Simulation summary

- Si<sub>2</sub>S<sub>3</sub>O (C2): HSE06+BSE exciton binding energy (lowest direct state) 0.463 eV, real part of the complex refractive index at 589 nm with excitonic effects 2.281
- SrZrAs2O8 (C2/m): HSE06+BSE exciton binding energy (lowest direct state) 0.882 eV, lowest bright exciton energy 4.606 eV, real part of the complex refractive index at 589 nm with excitonic effects 1.875
- barium aluminum tantalate (Fm-3m), under 8 GPa pressure: HSE06+BSE exciton binding energy (lowest direct state) 0.728 eV, real part of the complex refractive index at 589 nm with excitonic effects 2.206
- Sr<sub>2</sub>ScNbO<sub>6</sub> (Fm-3m), fixed Ba<sub>2</sub>ScNbO<sub>6</sub> cell: HSE06+BSE exciton binding energy (lowest direct state) 0.541 eV, real part of the complex refractive index at 589 nm with excitonic effects 2.285
- FrBe<sub>2</sub>BO<sub>3</sub>F<sub>2</sub> (R32), -1% equibiaxial strain in (0001): HSE06+BSE exciton binding energy (lowest direct state) 0.895 eV, real part of the complex refractive index at 589 nm with excitonic effects 1.593
- Sc<sub>2</sub>ZnO<sub>4</sub> (R3m), under 12 GPa pressure: HSE06+BSE exciton binding energy (lowest direct state) 0.426 eV, lowest bright exciton energy 4.559 eV, real part of the complex refractive index at 589 nm with excitonic effects 2.099
- monoclinic zinc tungsten oxide: G0W0+BSE exciton binding energy (lowest direct state) 0.395 eV, lowest bright exciton energy 4.574 eV, real part of the complex refractive index at 589 nm with excitonic effects 2.286 [measured: refractive index = 2.19 (single crystal, at 633 nm)]
- SrN<sub>3</sub>Br (P2<sub>1</sub>/m): HSE06+BSE exciton binding energy (lowest direct state) 2.110 eV, real part of the complex refractive index at 589 nm with excitonic effects 2.002